Computed values

Crystal & Method & Remark & Result \\
\hline
chalcopyrite cadmium silicon diarsenide & HSE06 with spin-orbit coupling where it matters, averaged at 300 K, over all directions & - & avg. m$_h$* at the HSE06 level 0.29 m_e \\
α-Ta(110) on top of orthorhombic La$_2$TiO$_5$(100) & r²SCAN+rVV10 & - & shortest film–substrate distance 2.09 angstrom; dipole-induced potential shift at the interface 2.50 eV \\
fcc Pt(111) on top of tetragonal CuMnAs(100), lattice match 3 & r²SCAN+rVV10 & - & work of separation 3.48 J/m²; shortest film–substrate distance 2.47 angstrom; contact potential 1.55 eV \\
β-Al0.25In0.5Ga1.25O3/β-Al0.25In0.25Ga1.5O3 on β-Ga2O3(010) & a dielectric-dependent hybrid + SOC & this method failed a lab check: barrier for holes & valence-band edge of β-Al$_{0.25}$In$_{0.5}$Ga$_{1.25}$O$_3$ above that of β-Al$_{0.25}$In$_{0.25}$Ga$_{1.5}$O$_3$ 0.119 eV \\